HSE06 on r2SCAN+rVV10 geometries run on gadolinium-doped HfO2 in the polar Pca2_1 phase, Gd on 6.25% of cation sites with compensating V_O on 1.56% of O sites, (111) film at -1% biaxial strain, one quasi-random Hf30Gd2O63 cell, lowest unconstrained path found for polarization reversal in 32 formula units (remark: 4f levels left out) finished: calculated band gap E_g (at the transition state) = 5.22 eV
HSE06 on r2SCAN+rVV10 geometries run on wurtzite BeO with Mg on 4.17% of the cation sites, stress-free, one quasi-random Be46Mg2O48 cell, uniform polarization reversal through the layered hexagonal structure finished: calculated band gap E_g (at the transition state) = 7.60 eV
HSE06 on r2SCAN+rVV10 geometries run on WSe2, 6 layers, stacked AbA BcB CaC BcB CaC AbA, sites lettered from the bottom, anions in capitals (remark: not checked against measurements) finished: calculated band gap E_g = 1.61 eV
HSE06 on r2SCAN+rVV10 geometries run on polar Pca2₁ HfO2 with cation-site fractions of 6.25% Sc and 6.25% V, stress-free, one quasi-random Hf28Sc2V2O64 cell, uniform polarization reversal with oxygen crossing the cation planes, through Pbcm finished: calculated band gap E_g (at the transition state) = 3.16 eV
HSE06 on r2SCAN+rVV10 geometries run on (Na, Al) co-doped layered hexagonal ZnO with 4.17% Na and 4.17% Al on the cation sites, layers held flat, stress-free, one quasi-random Zn44Na2Al2O48 cell (remark: this method missed its lab check) finished: calculated band gap E_g (counting any defect levels) = 2.67 eV
HSE06 on r2SCAN+rVV10 geometries run on polar Pca2₁ HfO2 with cation-site fractions of 3.12% Ba and 6.25% Nb, stress-free, one quasi-random Hf29Nb2BaO64 cell, lowest unconstrained path found for polarization reversal in 32 formula units (remark: the saddle is unconfirmed) finished: calculated band gap E_g (at the transition state) = 4.66 eV
DFT-r2SCAN run on wurtzite ZnS alloyed with Ca at 4.17% of the cation sites, stress-free, one quasi-random Zn46Ca2S48 cell (remark: the same calculation in HSE06 missed its lab check) finished: calculated band gap E_g (counting any defect levels) = 2.78 eV
r2SCAN+rVV10 run on (Zn, Zr) co-doped layered hexagonal AlN with 16.7% Zn and 16.7% Zr on the cation sites, layers held flat, clamped to the wurtzite phase's (0001) plane at +2% biaxial strain, one quasi-random Al32Zn8Zr8N48 cell (remark: the same calculation in HSE06 missed its lab check) finished: calculated band gap E_g (counting any defect levels) = 0.89 eV
rev-vdW-DF2 with spin-orbit coupling run on AbC BcA-stacked ZrSSe/SnSe2 heterobilayer with ZrSSe on top, ordered Se-Zr-S from the bottom, sites lettered from the bottom, anions in capitals, strained to a common lattice (remark: not checked against measurements) finished: calculated band gap E_g = 0.42 eV
HSE06 on r2SCAN+rVV10 geometries run on wurtzite ZnO alloyed with Mn at 4.17% of the cation sites, stress-free, one quasi-random Zn46Mn2O48 cell, lowest unconstrained path found for polarization reversal in 48 formula units finished: calculated band gap E_g (at the transition state) = 1.76 eV
HSE06 on r2SCAN+rVV10 geometries run on a 4-layer stack of GaSe in AbbA BccB CbbC AccA stacking, sites lettered from the bottom, anions in capitals (remark: not checked against measurements) finished: calculated band gap E_g = 2.13 eV
HSE06 on r2SCAN+rVV10 geometries run on t-ZrO2:Tb (P42/nmc) with 18.8% Tb on the cation sublattice and 4.69% charge-compensating V_O on the O sublattice, stress-free, one quasi-random Zr26Tb6O61 cell (remark: not checked against measurements; nearer to cubic than to tetragonal; 4f levels left out) finished: calculated band gap E_g (counting any defect levels) = 5.40 eV
HSE06 on r2SCAN+rVV10 geometries run on zinc-doped Hf0.5Zr0.5O2 in the polar Pca2_1 phase, Zn on 3.12% of cation sites with compensating V_O on 1.56% of O sites, (001) film at 0% biaxial strain, one quasi-random Zr16Hf15ZnO63 cell, lowest unconstrained path found for polarization reversal in 32 formula units finished: calculated band gap E_g (at the transition state) = 5.45 eV
DFT-HSE06 run on tetragonal phase of ZrO2 (space group P42/nmc) with N and Cl substituted on 3.12% and 3.12% of the anion sites, respectively, stress-free, Zr32O60N2Cl2 cell (remark: not checked against measurements; the tetragonal cell is distorted, and is tetragonal only on average) finished: calculated band gap E_g (counting any defect levels) = 5.09 eV
HSE06 on r2SCAN+rVV10 geometries run on monolayer GaSe-type AlS on a polar monolayer of α-In2Se3-type Ga2S3, 1×1 on 1×1 cells, the polar layer strained to fit, the polar layer's dipole towards GaSe-type AlS, which lies on its fourfold side (remark: not checked against measurements) finished: calculated band gap E_g = 1.81 eV
HSE06 on r2SCAN+rVV10 geometries run on perovskite BaTiO3 with 6 Nd for Ba and 6 Al for Ti in 8 formula units, one quasi-random cell, stress-free, space group Ama2 (remark: not checked against measurements; 4f levels left out) finished: calculated band gap E_g = 4.23 eV